{"compound": "BN (boron nitride)", "space_group": "F4̄3m", "system": "carbon substitutional on boron adjacent to a sulfur substitutional on nitrogen, charge +1, spin 1/2, about C3v symmetry, nucleus: S with 3 B at 1.77 Å and 1 C at 1.99 Å, part of the defect, 1.99 Å from the atom with the most spin", "method": "r2SCAN on HSE06 geometries", "quadrupole coupling eQVzz/h of ³³S [MHz]": 6.48, "net spin on the atom (in its Voronoi cell) [electrons]": 0.187}
{"compound": "rock-salt magnesium oxide", "system": "sulfur substitutional on oxygen, charge +1, spin 1/2, about D2h symmetry, nucleus: S with 6 Mg at 2.31 to 2.33 Å, part of the defect and with the most spin", "method": "r2SCAN on HSE06 geometries", "quadrupole coupling eQVzz/h of ³³S [MHz]": -29.2, "net spin on the atom (in its Voronoi cell) [electrons]": 0.392}
{"compound": "diamond-cubic Ge", "space_group": "Fd-3m", "system": "Ga on Ge's site next to S on Ge's site, at the measured lattice, charge 0, spin 1/2, about C3v symmetry, nucleus: S with 3 Ge at 2.48 to 2.49 Å and 1 Ga at 2.52 Å, part of the defect, 2.48 Å from the atom with the most spin", "method": "HSE06", "remark": "the cell is far too small for this state; sensitive to the k-mesh", "quadrupole coupling eQVzz/h of ³³S [MHz]": 9.81, "field-gradient asymmetry η": 0.00, "net spin on the atom (in its Voronoi cell) [electrons]": 0.058, "net s spin on the atom (in its PAW sphere) [electrons]": 0.047, "net p spin on the atom (in its PAW sphere) [electrons]": -0.006, "net d spin on the atom (in its PAW sphere) [electrons]": 0.003}
{"compound": "zinc-blende InP", "space_group": "F-43m", "system": "S on P's site next to a vacancy of In, charge 0, spin 1, about Cs symmetry, nucleus: S with 3 In at 2.54 to 2.55 Å, part of the defect, 4.33 Å from the atom with the most spin", "method": "DD-PBE0 on HSE06 geometries", "remark": "the ground state is unsure", "quadrupole coupling eQVzz/h of ³³S [MHz]": 16.0, "net spin on the atom (in its Voronoi cell) [electrons]": 0.011}